Simulation summary

* trigonal Ga2AlBAs4 [P3m1]: TPSSh computed minimum direct energy gap 0.525 eV
* BaSrCa2P2O [I4mm]: r²SCAN+rVV10 computed minimum direct energy gap 1.095 eV
* InAl2N3 [P3m1], +1.5% biaxial strain in the (10-10) plane: HISS computed minimum direct energy gap 2.679 eV
* tetragonal InGa2Al2As5 [I-4m2], +3% uniaxial strain along [110], other dimensions held: HSE06 hybrid DFT computed minimum direct energy gap 1.177 eV, total energy per atom referenced to zero strain 7.191 meV/atom, σ (uniaxial, tension positive) 3.168 GPa
* NaRhSSe [R3m]: GGA-PBEsol computed minimum direct energy gap 0.739 eV
* tetragonal Ca4S3Se [P4/mmm], at 0.5 GPa: HSE06 hybrid DFT computed minimum direct energy gap 3.220 eV
* Al2SSe2 [Cc], -1% biaxial strain in the (010) plane: DFT-LDA computed minimum direct energy gap 2.558 eV
* orthorhombic HgP2 [Pna2_1], +1.5% uniaxial strain along [001], other dimensions held: DD-PBE0+SOC computed minimum direct energy gap 1.698 eV